compound	symmetry	system	method	remark	enthalpy of formation [eV per atom]
ordered Cd₀.₇₅Hg₀.₂₅Se₀.₂₅S₀.₇₅	P1	-	MACE-MPA-0 (machine-learned potential)	-	-0.52
Mn3Ga2Si	Cmmm	-	DFT-PBEsol	-	-0.19
AlBeIrZr	P-42m	-	DFT (LDA)	doubtful: it includes the strain energy of another functional's geometry	-0.49
MnPt4Pd3	I4/mmm	-	DFT (LDA)	doubtful: it includes the strain energy of another functional's geometry	-0.12
LaS₆Sc₃	Imm2	-	DFT-r2SCAN	-	-2.16
La₃Sn₂Zn₄	C2/m	-	WC	doubtful: it includes the strain energy of another functional's geometry	-0.48
MnNbPd₆	P4/mmm	-	OFR2	-	-0.40
Ge2Si	I4/mmm	started as I4/mmm	DFT-PBEsol	-	0.33
AsGa₇N₃P₃	Imm2	-	SOGGA	doubtful: it includes the strain energy of another functional's geometry	-0.25
WGeO4	Pnna	-	DFT-PBEsol	-	-1.86
B₂Fe₅	Cmmm	-	DFT-PBEsol	-	-0.24
Ag₂Ga₃Sr	P6/mmm	-	PET-OMat-S (machine-learned potential)	-	-0.27